Task: estimate the r2SCAN + SOC result for tetragonal Sr₂MnPt₃Ge₄ (No. 115).
Answer: m_orb(Mn) for M ∥ c 0.007 μB and Mn orbital moment for magnetization along the a axis 0.007 μB

Q: What does r2SCAN+rVV10 with HSE06 band edges give for the LiAlO₂(100)/TiAl(101) interface?
A: The n-SBH is 2.00 eV.

Task: estimate the r2SCAN meta-GGA result for trigonal LaPaPt₂Ge₂ (No. 164).
Answer: V_zz at the Ge nucleus -1.92 ×10²¹ V/m², modulus of the germanium nuclear quadrupole coupling e²Qq/h 9.10 MHz and Ge NQR frequency ν_NQR (highest line) 1.52 MHz

Q: What does HSE06 + SOC give for TiPtSi (F-43m)?
A: The intrinsic σ/τ at 900 K is 0.00096 ×10¹⁸ per Ω m s.

Q: What does r2SCAN with HSE06 band edges give for Al on Ti's site in SrTiO3 (R-3c) (in the growth that favours it most) (remark: further charges may be stable; By its imaginary polar vibration the perfect crystal would distort at 0 K, and these numbers are for the undistorted form)?
A: The E_form (E_F at midgap) is -0.07 eV.

Task: estimate the r2SCAN with HSE06 band edges result for interstitial Zn in spinel ZnGa2O4 (Fd-3m) (in the growth that favours it most) (remark: further charges may be stable).
Answer: formation energy E_f of the defect with charge +1 for a Fermi level at the top of the valence band 1.08 eV

Task: estimate the HSE06 hybrid DFT result for substitutional nickel on the hafnium site in amorphous Hf₁₆.₆₇Si₁₆.₆₇O₆₆.₆₇ (remark: this method missed its lab check; a learned potential made the glass; often inside a band).
Answer: 1σ site-to-site variation in the vertical trap level above E_V, charge state change -2 to -3 0.26 eV

Task: estimate the r2SCAN+U result for monoclinic Mn₂Fe(PO₄)₃ (No. 15) (at 300 K).
Answer: 50% thermal conductivity accumulation frequency 68 cm^-1

Task: estimate the r2SCAN with HSE06 band edges result for substitutional tungsten on the tantalum site in orthorhombic lithium tantalate (No. 62) (in the growth that favours it most).
Answer: E_form (E_F at midgap) -0.42 eV

Q: What does r2SCAN + SOC give for CoNiRhIr (R3m)?
A: The m_orb(Rh) for M ∥ c is 0.021 μB, the m_orb(Ir) for M ∥ c is 0.018 μB and the Co orbital moment for magnetization along the a axis is 0.077 μB.

Q: What does r2SCAN meta-GGA give for alpha-quartz beryllium fluoride (remark: signs depend on the cell's orientation)?
A: The Pockels tensor component r11 (electronic part) is -0.07 pm/V and the Pockels tensor component r41 (electronic part) is 0.00 pm/V.

Task: estimate the r2SCAN meta-GGA result for SrZr4(AsO4)6 (R-3) (at 300 K).
Answer: 50% thermal conductivity accumulation frequency 74 cm^-1 and 90% thermal conductivity accumulation frequency 263 cm^-1

Q: What does r2SCAN with HSE06 band edges give for substitutional carbon on the oxygen site in orthorhombic La₃BO₃N₂ (No. 62) (site 4c at 0.4 0.25 0.42)?
A: The charge-state transition level (-1/-2) under the CBM is 0.19 eV.

Q: What does HSE06 + SOC give for electrons as charge carriers in hexagonal barium titanate?
A: The 300 K Seebeck coefficient when doped to 1e+20 carriers per cubic centimeter is -97 μV/K.

Q: What does r2SCAN meta-GGA give for NiAs-type AuSn?
A: The V_zz at the Au nucleus is -10.9 ×10²¹ V/m², the Au quadrupolar asymmetry parameter η_Q is 0.00, the modulus of the gold nuclear quadrupole coupling e²Qq/h is 144 MHz and the Au NQR frequency ν_NQR (highest line) is 71.8 MHz.

Q: What does HSE06 + SOC give for rhombohedral NaZn₄As₃ (No. 166)?
A: The Seebeck coefficient at zero doping and 300 K with 1/τ(E) ∝ DOS(E) is 787 μV/K.

Q: What does r2SCAN meta-GGA give for LaYAuSi3 (Fmmm)?
A: The Y quadrupolar asymmetry parameter η_Q is 0.28.

Task: estimate the HSE06 + SOC result for Sc2Se3 (C2/m).
Answer: undoped Seebeck coefficient at 600 K -98 μV/K

Q: What does r2SCAN meta-GGA give for Y5Si2Te2 (Cmce)?
A: The magnetic ordering (Curie) temperature is 106 K, the mean-field critical temperature is 163 K and the paramagnetic Curie temperature θ_p is 163 K.

Task: estimate the r2SCAN + SOC result for free holes in hexagonal gallium(II) sulfide (No. 187).
Answer: 900 K Seebeck coefficient when doped to 1e+21 carriers per cubic centimeter 80 μV/K

Q: What does r2SCAN meta-GGA give for NiAs2O (C2/m)?
A: The E_hull is 333 meV per atom, the cohesive energy (E_coh) is 3.69 eV atom⁻¹, the DOS at E_F is 0.24 per eV per atom, the bare linear specific-heat coefficient γ_b is 2.24 mJ/(mol K²) and the density ρ is 5.56 g cm⁻³.

Q: What does r2SCAN meta-GGA give for the 193Ir Mössbauer spectrum of PbIr2O6 (P-31m)?
A: The Ir quadrupole splitting is 0.78 mm/s, the V_zz at the Ir nucleus is 5.06 ×10²¹ V/m² and the Ir quadrupolar asymmetry parameter η_Q is 0.00.

Q: What does r2SCAN + SOC give for orthorhombic CaGdCuS₃ (No. 63)?
A: The magnetocrystalline anisotropy constant is 0.078 MJ/m³ and the MCA energy is 0.061 meV per magnetic atom.

Q: What does r2SCAN + SOC give for rhombohedral Nb₂VFe₃ (No. 166)?
A: The magnetocrystalline anisotropy constant is -0.87 MJ/m³ and the MCA energy is -0.15 meV per magnetic atom.